crystal & case & method & remark & migration barrier of the pair of substitutional Pt and a vacancy on Ir sites (along [-101]) [eV] & migration barrier of the pair of substitutional Pt and a vacancy on Ir sites (along [1-21]) [eV] \\
\hline
Pt diffusion along the Ir(111)/Ti-terminated TiN(111) coincidence interface & matched at 16:13 surface cells, rotated by 13.9°, TiN strained by 0.8% and 0.8% & PBEsol & the same calculation in r2SCAN missed its lab check; an idealized interface; metastable, as the host can rebuild around the defect & 2.54 & 2.54 \\